Calculated properties

According to r2SCAN, LaLu2O4 (space group No. 63) has a ρ_calc of 9.303 g/cc, a nearest-neighbor distance averaged over all atoms of 2.256 Å, an a of 3.300 Å, a lattice parameter b of 10.96 Å, a cell length c of 10.91 Å and a mean distance d_avg of the 6 nearest atoms from the Lu site of 2.264 Å.